First-principles data

r2SCAN+U gives monoclinic Ba₃Co₂O₉Ru [Cm, no. 8] (at a temperature of 300 K) a cubic forces at classical thermal displacements percent of harmonic of 16, a four phonon percent of heat carrying phonons scattering of 7 and a tunnelling percent of conductivity of 9.
r2SCAN meta-GGA predicts that cubic MgS₈V₄ [F4̄3m, no. 216] (at a temperature of 300 K) has a cubic forces at classical thermal displacements percent of harmonic of 16, a four phonon percent of heat carrying phonons scattering of 3 and a tunnelling percent of conductivity of 2.
r2SCAN+rVV10 predicts that chalcopyrite AlAs₂In [I4̄2d, no. 122] (at a temperature of 600 K) has a cubic forces at classical thermal displacements percent of harmonic of 24, a four phonon percent of heat carrying phonons scattering of 22 and a tunnelling percent of conductivity of 2.
r2SCAN meta-GGA predicts that B19 MoIr [Pmma] (at 300 K) has a cubic forces at classical thermal displacements percent of harmonic of 12, a four phonon percent of heat carrying phonons scattering of 11 and a tunnelling percent of conductivity of 0.00.